Simulation summary

formula	method	remark	binding energy of the solute–vacancy pair [eV]	solute–vacancy exchange barrier [eV]
Sn in Cu at 380 °C and −0.8 GPa	DFT (PBEsol)	positive pressure is hydrostatic tension	0.372	0.415